compound; symmetry; case; theory; remark; static dielectric constant
cubic Ca1 F6 Si1; Fm-3m, no. 225; -; DFT-r2SCAN; -; 4.2
tetragonal Cd1 Mg1 Pb1 Se4 Zn1; I-4, no. 82; uniaxial strain ε = -1% along [110]; DFT-PBEsol; -; 11.1
LiAgTa2O6; R3; -; DFT-PBEsol; doubtful: two programs disagree under PBEsol; 60.1
orthorhombic Ba1 Ge2 O3; Imma, no. 74; -; DFT-PBEsol; -; 13.6